Compound	Symmetry	Theory	Result
AgC₃O₂N₄H₃	P1̄, No. 2	r²SCAN+rVV10	energy above hull 324 meV/atom; cohesive energy 4.64 eV/atom; density 2.95 g/cm³
Na₃Ni₃AsO₈	P1̄, No. 2	r²SCAN+U shifted to the HSE06 gap	theoretical onset above band gap 0.14 eV; onset of direct absorption at 10 per μm 2.14 eV; efficiency of an ideal solar cell 0.5 μm thick by direct absorption 25.0 %
Ag₂FeSiS₄	Pc, No. 7	DFT-r2SCAN	elastic constant (C11) 112 GPa; elastic constant (C12) 50.9 GPa; elastic constant (C13) 50.7 GPa; elastic constant (C22) 87.2 GPa; elastic constant (C23) 52.7 GPa; elastic constant (C33) 88.0 GPa
Ta₂PdSe₄S₂	C2/m, No. 12	r²SCAN+rVV10	electrons per atom (filled shells, Pd 4d) 8.9; band centre from the Fermi level (filled shells, Pd 4d) -3.41 eV; electrons per atom (filled shells, Ta 5d) 3.7; electrons per atom (filled shells, Se 4p) 4.3; band centre from the Fermi level (filled shells, Se 4p) -3.21 eV; electrons per atom (filled shells, S 3p) 4.4
KBaB₅O₉	P2₁/c, No. 14	DFT-r2SCAN	distance to the next valence band 0.00 eV
FrFe₂Cl₆	C2, No. 5	r²SCAN+U+rVV10	theoretical least direct gap 1.31 eV; theoretical band gap with spin-orbit coupling 1.21 eV
La₄NiSb	P2₁/m, No. 11	DFT-r2SCAN	states at the Fermi level 0.77 per eV per atom
C₁₀H₁₆CuIN₄S₂	C2/c, No. 15	r²SCAN+rVV10	volume 11.1 Å³/atom
InTe	R-3m	r²SCAN+rVV10 shifted to the HSE06 gap	refractive index at long wavelengths 2.99; electronic permittivity 8.94; refractive index at 589 nm 3.51; birefringence at long wavelengths 0.169; birefringence at 589 nm 0.203; onset of direct absorption at 1 per μm 1.19 eV
Tl₄Mg₃MnF₁₂	Im3̄m, No. 229	r²SCAN+U	distance to the next valence band of its spin 0.00 eV; distance to the valence top of the other spin 0.47 eV
RbNaCuF₆	Ima2, No. 46	DFT-r2SCAN	states at the Fermi level 0.66 per eV per atom
Y₃Fe₈Ni	R3̄m, No. 166	DFT-r2SCAN	plasma frequency 3.13 eV; rms Fermi velocity 3.31 ×10⁵ m/s; resistivity times mean free path 18.7 ×10⁻¹⁶ Ω m²; lowest plasma frequency 2.70 eV; highest plasma frequency 3.33 eV; resistivity times mean free path along best axis 16.6 ×10⁻¹⁶ Ω m²
YAu4Bi	F-43m	DFT-r2SCAN	colour CIELAB (L*) 83; colour CIELAB (a*) -2; colour CIELAB (b*) 6; colour CIELAB (C*) 6
FrNa2PS4	I-42m	r²SCAN+rVV10	volume 27.4 Å³/atom
SrAl₂Te₄	Cccm, No. 66	r²SCAN+SOC	valence spin splitting 0.00 meV; valence spin splitting coefficient α 0.00 eV Å; conduction spin splitting 0.00 meV; conduction spin splitting coefficient α 0.00 eV Å
Sr₂Mg₃Zn₂	C2/m, No. 12	DFT-r2SCAN	interband ε2 (0.5 eV) 78; interband ε2 (0.75 eV) 49; interband ε2 (1 eV) 34; interband ε2 (1.25 eV) 24; interband ε2 (1.5 eV) 21; interband ε2 (2 eV) 10
BaSr₄Co₂N₄	P4/ncc, No. 130	DFT-r2SCAN	volume 21.8 Å³/atom
MgNiAu₆	P4/mmm, No. 123	DFT-r2SCAN	colour CIELAB (L*) 84; colour CIELAB (a*) 4; colour CIELAB (b*) 9; colour CIELAB (C*) 10
Na₃Sc₃TiS₈	R3̄m, No. 166	DFT-r2SCAN	mean Bader charge (Na) 0.87 e; mean Bader charge (Sc) 1.88 e; mean Bader charge (Ti) 1.93 e; mean Bader charge (S) -1.27 e
SrAg₄In₂Al	R3̄m, No. 166	DFT-r2SCAN	electrons per atom (filled shells, Ag 4d) 9.8; band centre from the Fermi level (filled shells, Ag 4d) -5.42 eV; electrons per atom (filled shells, In 5s) 1.5; band centre from the Fermi level (filled shells, In 5s) -5.58 eV; electrons per atom (filled shells, In 5p) 2.6; band centre from the Fermi level (filled shells, In 5p) -2.63 eV
Sr₂CaNi₉	R3̄m, No. 166	DFT-r2SCAN	log moment slope with log volume 1.32; hydrostatic bulk modulus 102 GPa
La₂US₅	Pnma, No. 62	DFT-r2SCAN	volume 23.6 Å³/atom
TiB	Cmcm	DFT-r2SCAN	resistivity times mean free path along worst axis 19.2 ×10⁻¹⁶ Ω m²
Ca₃Hf₂ZrP₆	C2/m, No. 12	DFT-r2SCAN	mean interband ε2 from 800 to 2500 nm 8.3